First-principles data

## amorphous InGaZnO4 of low density (5.53 g/cm³), Zn atom (bonded to 4 O; 3.45 Å from the defect) at an O vacancy (charge 0; the missing O was bonded to 1 Ga and 3 Zn; nearest metals Zn at 1.7 Å, Ga at 1.8 Å, Zn at 2.2 Å, Zn at 3.3 Å and Zn at 3.5 Å)
LAK on r2SCAN geometries results
remark: such values missed their lab check; a learned potential made the glass; the sign means little, as η is near 1
C_Q(⁶⁷Zn): -25.8 MHz